AlB2-type TaB2 (P6/mmm, No. 191)
functional: optB88-vdW
average DOS within approximately ±0.2 eV of the Fermi level: 0.354 states/eV per atom
mean carrier speed at the Fermi energy: 8.471 10⁵ m/s

Al3Ga2InN6 (P3m1, No. 156)
functional: HSE03
calculated smallest valence-to-conduction band gap at the same k-point: 2.192 eV

GaSc3N4 (P4/mmm, No. 123), lattice fixed to that of Sc3InN4
functional: PBEsol
softest optical mode frequency at q = 0 (negative if unstable): -113.0 1/cm

BiSbSeTe2 (C2/m, No. 12), +0.8% biaxial strain parallel to (100)
functional: rev-vdW-DF2
V/N: 32.0 Å^3/atom

Ga5InP5Sb (P3m1, No. 156)
functional: PBE
V/N: 23.6 Å^3/atom

NbTa2N3 (P-6, No. 174), +2% biaxial strain parallel to (10-10)
functional: PBE
strain energy per atom: 16.70 meV atom⁻¹
avg. in-plane stress (+ = tension): 11.25 GPa

Ni2Pt3Co (C2/m, No. 12), -0.75% biaxial strain parallel to (001)
functional: SevenNet-l3i5 (machine-learned potential)
V/N: 13.5 Å^3/atom

YGa4InN6 (Cm, No. 8)
functional: PBEsol
V/N: 13.0 Å^3/atom

CaCdMg2Te4 (Cm, No. 8)
functional: r2SCAN
conduction-band effective mass: 0.21 m_0

Cd4HgS2Te3 (Cm)
functional: Stillinger-Weber (force field)
softest optical mode frequency at q = 0 (negative if unstable): 58.43 1/cm

VTiNb2Si4 (Pmm2, No. 25), +1.2% uniaxial deformation along [100]
functional: PBEsol
lattice parameter a: 3.309 Å
lattice parameter b: 7.735 Å
c: 4.584 Å
ρ: 5.619 g/cm^3
mean nearest-neighbour distance: 2.552 Å
shortest center-to-vertex distance in the V coordination polyhedron: 2.508 Å

HfGeO4 (Pmmn, No. 59)
functional: PBE
ΔEf: -2.29 eV per atom